At the PET-MAD-S 1.6 (machine-learned potential) level, In substituting for Al in CaAu8Al4 (C2/m) (1 in 8) shows an energy of substitution of 0.8 eV.
At the SevenNet-0+D3(BJ) (machine-learned potential) level, a Te_I center in BeZnI4 (beryllium zinc iodide) (#5) (1 out of 24) shows an energy of substitution of 1.6 eV.
At the r2SCAN level, a Ga_Sb center in Sr4Bi2Sb (strontium bismuth antimonide) (#122) (1 out of 4) shows an energy of substitution of 1.5 eV.
At the rev-vdW-DF2 level, a Si_As center (9-fold site) in SrRh6As4 (strontium rhodium arsenide) (#187) (1 out of 12) (remark: doubtful: it includes the strain energy of another functional's geometry) shows an energy of substitution of -1.4 eV.